Ni lattice-matched in-plane to an Al(110) substrate
functional: RPBE
remark: the same calculation in r2SCAN+rVV10 missed its lab check on wetting; includes a change of the substrate itself; a form with a torn or sheared substrate is lower
energy per atom to add monolayer 1 from the unstrained bulk metal (negative if it wets): -0.58 eV
energy per atom to add monolayer 2 from the unstrained bulk metal: 0.62 eV
change in surface energy from the first monolayer, against the bulk metal: -0.80 J/m²
binding energy per atom of the first monolayer against free atoms (positive if bound): 4.72 eV
energy per atom to bury the first monolayer under the substrate's top layer: -0.05 eV

Pd lattice-matched in-plane to an V(100) substrate
functional: DFT-PBEsol
remark: the same calculation in r2SCAN+rVV10 missed its lab check on wetting
energy per atom to add monolayer 1 from the unstrained bulk metal (negative if it wets): -1.16 eV
energy per atom to add monolayer 2 from the unstrained bulk metal: 0.08 eV
energy per atom to add monolayer 3 from the unstrained bulk metal: 0.13 eV
change in surface energy from the first monolayer, against the bulk metal: -2.12 J/m²
binding energy per atom of the first monolayer against free atoms (positive if bound): 5.60 eV
energy per atom to bury the first monolayer under the substrate's top layer: 1.16 eV

W lattice-matched in-plane to an Nb(100) substrate
functional: rev-vdW-DF2
remark: the same calculation in r2SCAN+rVV10 missed its lab check on wetting
energy per atom to add monolayer 1 from the unstrained bulk metal (negative if it wets): 0.82 eV
energy per atom to add monolayer 2 from the unstrained bulk metal: 0.08 eV
energy per atom to add monolayer 3 from the unstrained bulk metal: 0.19 eV
change in surface energy from the first monolayer, against the bulk metal: 1.22 J/m²
binding energy per atom of the first monolayer against free atoms (positive if bound): 7.91 eV
energy per atom to bury the first monolayer under the substrate's top layer: -0.83 eV

Ti lattice-matched in-plane to an Ag(100) substrate
functional: rev-vdW-DF2
remark: the same calculation in r2SCAN+rVV10 missed its lab check on wetting
energy per atom to add monolayer 1 from the unstrained bulk metal (negative if it wets): 0.85 eV
energy per atom to add monolayer 2 from the unstrained bulk metal: -0.62 eV
energy per atom to add monolayer 3 from the unstrained bulk metal: 0.15 eV
change in surface energy from the first monolayer, against the bulk metal: 1.60 J/m²
binding energy per atom of the first monolayer against free atoms (positive if bound): 4.54 eV
energy per atom to bury the first monolayer under the substrate's top layer: -0.73 eV

Cu lattice-matched in-plane to an Ni(111) substrate
functional: r2SCAN+rVV10
remark: this method missed its lab check on wetting
energy per atom to add monolayer 1 from the unstrained bulk metal (negative if it wets): -0.11 eV
change in surface energy from the first monolayer, against the bulk metal: -0.35 J/m²
binding energy per atom of the first monolayer against free atoms (positive if bound): 4.25 eV
energy per atom to bury the first monolayer under the substrate's top layer: 0.24 eV

pseudomorphic Ta film on the bare cubic TaN(100) surface
functional: DFT-PBEsol
remark: the same calculation in r2SCAN+rVV10 missed its lab check on wetting; depends on the slab's thickness, as the crystal is unstable; a soft, vacancy-free slab, unlike the real crystal; the slab's layers can slide, which moves energies by 0.2 eV
energy per atom to add monolayer 1 from the unstrained bulk metal (negative if it wets): 0.68 eV
energy per atom to add monolayer 2 from the unstrained bulk metal: -0.10 eV
change in surface energy from the first monolayer, against the bulk metal: 1.14 J/m²
binding energy per atom of the first monolayer against free atoms (positive if bound): 8.25 eV

pseudomorphic Pd on O-terminated TiN(111) (1 ML O at the next N positions)
functional: rev-vdW-DF2
remark: the same calculation in r2SCAN+rVV10 missed its lab check on wetting; an idealized termination
energy per atom to add monolayer 1 from the unstrained bulk metal (negative if it wets): 1.38 eV
energy per atom to add monolayer 2 from the unstrained bulk metal: 0.02 eV
energy per atom to add monolayer 3 from the unstrained bulk metal: 0.05 eV
change in surface energy from the first monolayer, against the bulk metal: 2.86 J/m²
binding energy per atom of the first monolayer against free atoms (positive if bound): 2.65 eV

pseudomorphic niobium on a bare MgO (100) surface
functional: rev-vdW-DF2
remark: the same calculation in r2SCAN+rVV10 missed its lab check on wetting
energy per atom to add monolayer 1 from the unstrained bulk metal (negative if it wets): 2.08 eV
energy per atom to add monolayer 2 from the unstrained bulk metal: -0.06 eV
energy per atom to add monolayer 3 from the unstrained bulk metal: 0.29 eV
change in surface energy from the first monolayer, against the bulk metal: 3.79 J/m²